DFT results

At the PET-OMat-S (machine-learned potential) level, Mg5HgSe5Te (P3m1) shows a mean atomic volume of 29 Å³ per atom.
According to PET-OMat-S (machine-learned potential), BaSrIn4P4 (P-3m1) has a bulk modulus B$_0$ of 48 GPa.
According to PBEsol, BaCuGaP$_2$ (I$\bar{4}$m2) (uniaxially strained by -1% along [100]) has a strain energy E$_s$ of 0.912 meV atom⁻¹.
At the PET-MAD-S 1.6 (machine-learned potential) level, GeBi2SeTe3 (Imm2) shows a heat of formation of -0.1 eV per atom.